First-principles data

the aqueous cleavage of the Si-N bond of Si(NH2)3-NH2 (a cluster model of silicon nitride) by NH3, 3 further explicit waters, etchant at 1 mol/L, associative path
functional: PBE0-D3(BJ)/SMD//B3LYP-D4
remark: this method missed its lab check
Gibbs energy of the third intermediate relative to the separated reactants (adduct, 25 °C): 50.7 kJ/mol
Gibbs energy of the product complex relative to the separated reactants (25 °C): 3.2 kJ/mol

the aqueous cleavage of the Hf-O bond of Hf(OH)3-OHf(OH)3 (a cluster model of HfO2) by HO2⁻ (keeping its O-O bond), 3 further explicit waters, etchant at 1 mol/L, a path on which the metal first binds the new group
functional: r2SCAN-D4/SMD//B3LYP-D4
remark: this method missed its lab check; includes the metal's uptake of water; the metal may hold too few waters; forms with a further bridge, which can be much lower, were left out
Gibbs energy of the third intermediate relative to the separated reactants (with the bond whole and a new group other than water on the metal, 25 °C): -153.5 kJ/mol
Gibbs energy of the fourth transition state relative to the separated reactants (Hf-O breaks, 25 °C): -112.8 kJ/mol
Gibbs energy of the product complex relative to the separated reactants (25 °C): -125.6 kJ/mol

reaction Si(SiH3)(OH)2-SiH3 + HF2⁻ (Si-Si cleavage, aqueous, Si cluster model), 4 further explicit waters, etchant at 1 mol/L, associative path
functional: r2SCAN-D4/SMD//B3LYP-D4
remark: this method missed its lab check
Gibbs energy of the third intermediate relative to the separated reactants (with the bond broken and a new group on the center, 25 °C): 23.1 kJ/mol
Gibbs energy of the product complex relative to the separated reactants (25 °C): -104.7 kJ/mol